Simulation summary

| Compound | Symmetry | Case | Theory | Remark | Result |
|---|---|---|---|---|---|
| gas-phase dissociative electron attachment e⁻ + ZnMe(SiH3) → ZnMe + SiH3⁻ | - | - | PBE0-D3(BJ)//ωB97X-D3(BJ) | not checked against measurements | thermodynamic energy threshold E_thr at 0 K 1.57 eV |
| a-Al2O3 (7.2 OH/nm²) | - | reaction triazole* → triazole at a full inhibitor layer of 1,2,4-triazole (bound by triazole + OH* → C2H2N3* + H2O; 2.7 per nm²), 1.11 nm² cell | transition-state theory on rev-vdW-DF2//r²SCAN+rVV10 | r2SCAN+rVV10 missed its lab check on layers' densities and losses; one patch of a glass that a learned potential made; the slab has a lower form | Arrhenius desorption energy E_des of the gaseous product, T = 250 °C 1.03 eV; base-10 logarithm of the product desorption rate constant in s⁻¹ at 250 °C 7.8 |
| C | Fd-3m | Fe on C's site | HSE06 | this method missed its lab check | maximum stable charge state 1 e; lowest value of q among the stable charge states -1 e |
| the reaction CoO(acac)* → CoO* + acac* on Co(0001) | - | acac: acetylacetonate | RPBE//rev-vdW-DF2 | the saddle has no imaginary mode on a rigid slab | activation energy (E_a) relative to the adsorbed reactant state 1.79 eV |
| NiAl | Pm-3m | Fe on Al's site, rich limits set by the pure elements or spontaneous vacancies, ignoring other compounds | optB86b-vdW on r²SCAN geometries | not checked against measurements | dissolution energy of Fe from bulk Fe (Ni-rich) 0.18 eV; dissolution energy of Fe from bulk Fe (Al-rich) 1.24 eV |
| Cl/Ge(111) | - | reaction GeH2(g) + Cl* → GeH2Cl* (insertion in a surface bond) at a surface Ge atom, 1.25 nm² cell | HSE06-D3(BJ)//r²SCAN+rVV10 | not checked against measurements; other bonds change too; the saddle may be that of another motion | activation energy with respect to the adsorbed reactant 0.37 eV; E_TS − E(separated reactants) -0.60 eV; activation energy for the back reaction 1.79 eV |
| the gas-phase dissociation ZrCp(OH)2 → Zr(OH)2 + Cp | - | - | B2GP-PLYP-D3(BJ)//ωB97X-D3(BJ) | not checked against measurements; a ground state's spin is unsure | bond cleavage energy at 0 K 4.75 eV |
| unimolecular decomposition of the free IrOCl cation to Cl + IrO⁺ | - | - | ωB97M-V//ωB97X-D3(BJ) | not checked against measurements | energy change on dissociation at 0 K 3.29 eV |
| the aqueous cleavage of the Si-Si bond of SiH2-SiH2 in the ring SiH2(SiH2)3 (a cluster model of amorphous silicon) by OH⁻ | - | 3 further explicit waters, etchant at 1 mol/L, direct path with no adduct | r²SCAN-D4/SMD//B3LYP-D4 | this method missed its lab check | Δ‡G at 25 °C (greatest increase from the reactants or any preceding local minimum) 50.3 kJ/mol; log10 of the pseudo-first-order Eyring rate constant per bond in s⁻¹ at 25 °C and 1 mol/L etchant 4.0 |
| glassy In2O3 | - | In atom (bonded to 5 O at 2.09 to 2.17 Å) (the higher in coupling of 2 such), defect-free, quenched sample 3 | HSE06 on r²SCAN geometries | such values missed their lab check, which had only other elements; a learned potential made the glass | C_Q (e²qQ/h) of ¹¹⁵In 134 MHz |
| silicon | - | Au_Si-H_i, net spin 1 μB at charge +1 and 2 μB at charge 0 | r²SCAN | the spin is unsure; the carrier changes its orbital on the way; from an extrapolated curve; such barriers missed their lab check, and real ones can be far lower | classical electron-capture energy barrier from the crossing of the configuration-coordinate curves, initial charge +1 1.72 eV; hole capture barrier E_b (classical, CCD, initial charge state q = 0) 0.01 eV |
| CsHgBr3 | Pm-3m, No. 221 | r2SCAN structure | LAK | without dispersion, so weakly bound layers or chains may lie too far apart; its Fermi surface is small, so slight doping could change this greatly | areal ballistic conductance for transport normal to the (001) plane 0.0296 ×10¹⁵ S/m²; areal ballistic conductance for transport normal to the (110) plane 0.0331 ×10¹⁵ S/m²; areal ballistic conductance for transport normal to the (111) plane 0.0335 ×10¹⁵ S/m² |
| gaseous GaMe2(SiMe3) | - | - | PBE0-D3(BJ) | - | dipole moment 0.34 D; energy of the highest-lying occupied molecular orbital -6.39 eV; calculated H-L gap 5.22 eV; zero-point vibrational energy (ZPVE) 477.5 kJ/mol; absolute entropy at 298 K (standard state) 510 J/(mol K); harmonic wavenumber of the most intense infrared absorption 867 cm-1 |
| bare Ru(0001) slab | - | reaction HfCp(NMe2)3 → C11H22HfN3* + H* (by C-H scission; HfCp(NMe2)3 = (cyclopentadienyl)tris(dimethylamido)hafnium) at a full inhibitor layer of pyridine (bound by pyridine → pyridine*; 2.5 per nm²), 1.57 nm² cell, gas at 10 Pa | transition-state theory on optB88-vdW//r²SCAN+rVV10 | not checked against measurements; a product has no bond to the surface, and might desorb; an unconfirmed saddle; with estimated vibrations | log10 of the reverse rate constant in s⁻¹ at 250 °C 11.7 |
| fluorosilicate glass (SiOF) with 7% F (modelled as Si36F8O68) | - | reaction Si-F + H2 → Si-H + HF of one molecule with one Si-F bond, at one 1.59 Å bond picked for a low transition state, with the attacked Si bonded to F at 1.59, O at 1.60, O at 1.60 and O at 1.62 Å, and the leaving F to 1 Si, before the molecule comes | r²SCAN+rVV10 | the glass is a bond-switching model | net atomic charge on the attacked Si (Bader) 3.28 e; AIM charge on the departing fluorine atom -0.85 e |
| gaseous ZnH(OH) | - | name: hydrido(hydroxo)zinc | r²SCAN-D4//ωB97X-D3(BJ) | not checked against measurements; the ion is at best metastable | AEA -0.05 eV; vertical detachment energy (VDE) of the anion 0.66 eV |
| gas-phase ligand-exchange TS for TiBr4 + SiCl4 → TiBr3Cl + SiBrCl3 | - | singlet path | ωB97X-D3(BJ) | - | Ti-Br distance (breaking bond) 2.53 Å; Mayer bond order (MBO) of the Ti–Br bond being broken 0.71; Si-Cl distance (breaking bond) 2.28 Å; Mayer bond order (MBO) of the Si–Cl bond being broken 0.72; length of the developing titanium–chlorine bond 2.44 Å; forming-bond Ti-Cl Mayer BO 0.63 |
| CaPtIn2 | Cmcm, No. 63 | r2SCAN structure, axes a < c < b | LAK | - | areal ballistic conductance for transport normal to the (111) plane 0.493 ×10¹⁵ S/m² |
| a shorted capacitor of polar (Pca21) Hf0.5Zr0.5O2 (001) between W(110) electrodes | - | 8 cation planes thick, ordered alloy, bcc W strained to fit the film, abrupt single-domain model, polarization counted from cubic fluorite, with La in place of all the outermost cations and 1/2 O removed for each outermost cation at its top interface, polarized toward the top interface | LDA on r²SCAN+rVV10 geometries | not checked against measurements | out-of-plane electric field in the film (negative when opposite to the polarization) 0.3 MV/cm |
| CH3CNCH3/ScSi(010) (Sc/Si-terminated, axis convention c < a < b) | - | - | rev-vdW-DF2 | this method missed its lab check; the program warned about an electronic state | E_form (ref. CH4(g), NH3(g), H2(g)) 2.27 eV |
| the gas-phase dissociative electron attachment e⁻ + MoClI → MoCl⁻ + I | - | - | B2GP-PLYP-D3(BJ)//ωB97X-D3(BJ) | not checked against measurements; a ground state's spin is unsure | thermodynamic energy threshold E_thr at 0 K 1.68 eV |
| Br atom elimination from SiHBr3 upon gas-phase electron capture to leave the SiHBr2⁻ anion | - | - | CCSD(T)//ωB97X-D3(BJ) | not checked against measurements | thermodynamic energy threshold E_thr at 0 K 1.28 eV |
| α-quartz SiO2 | P3221 | vanadium (V, which isn't a vacancy) on Si's site, charge -1, spin 1, about C2 symmetry, nucleus: Si with 4 O at 1.61 to 1.62 Å, 4.39 Å from the atom with the most spin, mean of 2 alike | r²SCAN on HSE06 geometries | - | local spin population from Voronoi analysis 0.000 electrons |
| free-standing (111) slab of polar orthorhombic (Pca21) ZrO2 with 5 cation layers | - | polar axis c, 1×2 cell, with 1 × (F⁻ added on the positive face and O replaced by F on the negative face) per 92 Å² cell | one-shot HSE06 on r²SCAN+rVV10 orbitals and geometries | not checked against measurements; the k-mesh can miss a band edge | χ (bulk CBM, P⁺ surface) 2.30 eV; electron affinity from the bulk CBM at the negative polar surface 2.82 eV |